Computed values

crystal, symmetry, case, theory, surface energy [J/m²]
IrO2 (iridium oxide), No. 136, "(001) surface, 7.9 Å thick", PBEsol, 2.84